Computed values

compound	space group	method	result
Ta2Nb4C3	Cm	r2SCAN	cell length a 11.32 angstrom; b lattice parameter 3.123 angstrom; cell length c 7.353 angstrom
TlCu3Se2	C2/m	HSE06	cell length a 15.23 angstrom; b lattice parameter 4.007 angstrom; cell length c 8.580 angstrom; volumetric mass density 7.539 g/cm3; nearest-neighbor distance averaged over all atoms 2.564 angstrom; lattice angle β of the conventional cell 111.5 °